First-principles data

AuAgCuIn3(110) in C2/m, 4.7 Å thick; GAM (remark: doubtful); electronic density of states near the Fermi level (within about 0.2 eV) 0.425 states/eV per atom
ZnHg3SSeTe2 in Fmm2; PET-OMat-S (machine-learned potential); atomic volume 31 A^3/atom
CrNi5P in P4/mmm, As substituting for P, 1 in 4; hybrid DFT (HSE06); cell spin magnetic moment 13.19 Bohr magnetons; maximum local spin moment 3.184 Bohr magnetons
cabriite (Pd2CuSn); HSE12s; electronic density of states near the Fermi level (within about 0.4 eV) 0.376 states/eV per atom
ScBiSe3(010) in P21/m, 3.9 Å thick; DFT (PBEsol); computed minimum direct energy gap 1.806 eV
SrMg6Al2 in P4/mmm, point defect N_i⁰, 72-atom supercell; DFT (r2SCAN); electronic density of states near the Fermi level (within about 0.4 eV) 0.415 states/eV per atom
ZrMo4(100) in I4/m, 14.3 Å thick; HSEsol (remark: doubtful: it includes the strain energy of another functional's geometry); surface energy per unit area 2.9 J/m²
CdHg4S5 in Cm; PET-MAD-S 1.6 (machine-learned potential); atomic volume 26 A^3/atom
Sr2FeO3(001) in Immm, 12.4 Å thick; HISS (remark: doubtful); EA 0.9 eV
Ir4Pb3Ge in Pmm2; DFT (r2SCAN); electronic density of states near the Fermi level (within about 0.4 eV) 0.385 states/eV per atom
Ca2MnPd3As4 in P-4m2, point defect Cd_Ca, 1/8 substitution; DFT (PBEsol); electronic density of states near the Fermi level (within about 0.4 eV) 0.447 states/eV per atom; spin polarization near the Fermi level 8.07 %; maximum local spin moment 3.478 Bohr magnetons
HfO2 in Pca21; DFT (PBEsol); 50th-percentile optical transition energy 9.007 eV
Zn3SSeTe in Imm2, (100) surface, 4.0 Å film; DFT (PBEsol); surface energy per unit area 0.3 J/m²
Ca2ScO3 in Immm; DFT (r2SCAN); atomic volume 13 A^3/atom
Y3AlN(110) in Cmcm, 13.6 Å thick; DFT (PBEsol); surface energy per unit area 1.3 J/m²
Fe3Si4 in C2/m; SevenNet-l3i5 (machine-learned potential); atomic volume 12 A^3/atom
CsMg2Zn2As3 in P-4m2; DFT (LDA); computed largest spacing between adjacent energy levels near the Fermi level 0.937 eV; computed energy separation between the highest filled and lowest empty states 0.937 eV
LaCN2F(100) in Cmcm, 7.7 Å thick; sX-LDA; EA 1.7 eV
ZrTi3N in Pm-3m; r2SCAN+D3(BJ); electronic density of states near the Fermi level (within about 0.4 eV) 0.923 states/eV per atom
MoRh4 in I4/mmm; AM05; electronic density of states near the Fermi level (within about 0.4 eV) 1.153 states/eV per atom
In6Ga2PtO8 in Fm-3m, point defect Hg_In, 1/12 substitution; DFT (r2SCAN); cell spin magnetic moment 1 Bohr magnetons; maximum local spin moment 0.047 Bohr magnetons
Ga2PSb(110) in I-42d, 12.3 Å thick; HISS; valence band maximum below the vacuum level 5.5 eV
V4MoMn5(110) in P4/mmm, 4.0 Å thick; r2SCAN+rVV10 (remark: doubtful: it includes the strain energy of another functional's geometry); surface energy per unit area 3.5 J/m²
Zr2AuAg in P4/mmm; hybrid DFT (HSE06); electronic density of states near the Fermi level (within about 0.2 eV) 0.932 states/eV per atom; average Fermi velocity 5.362 10⁵ m/s
Ga5AlPAs5 in Cm, point defect V_As⁰ (site 4 of 5), 36-atom supercell; hybrid DFT (HSE06); computed largest spacing between adjacent energy levels near the Fermi level 0.793 eV; computed energy separation between the highest filled and lowest empty states 0.000 eV
Ge3C in R-3m; DFT (r2SCAN); electronic density of states near the Fermi level (within about 0.2 eV) 0.066 states/eV per atom
TiNb2Cu in P4mm, (110) surface, 6.9 Å film; hybrid DFT (HSE06) (remark: doubtful: it includes the strain energy of another functional's geometry); surface energy per unit area 2.1 J/m²
Nb5V in C2/m; DFT (PBEsol); bulk modulus 182 GPa
CoSi4 in P3121, point defect V_Co⁰, supercell of 30 atoms, under silicon-rich conditions; DFT (PBEsol); defect formation enthalpy ΔH_f 2.1 eV
SrCaZnAs2 in Cmc21, (110) surface, 8.2 Å film; vdW-DF3-opt2 (remark: doubtful: it includes the strain energy of another functional's geometry); surface energy per unit area 1.0 J/m²
GeS2 in I-42d, point defect Fe_Ge, 1/16 substitution; hybrid DFT (HSE06); computed largest spacing between adjacent energy levels near the Fermi level 1.313 eV; computed energy separation between the highest filled and lowest empty states 0.875 eV; cell spin magnetic moment 4 Bohr magnetons; maximum local spin moment 3.501 Bohr magnetons [experiment: undoped GeS2 (amorphous): optical gap 3.2 eV (298 K, approximate)]
HfNbTi2O8 in Pmm2, P substituting for O (site 8 of 8), 1 in 16; BEEF-vdW (remark: doubtful: it includes the strain energy of another functional's geometry); substitutional energy 5.7 eV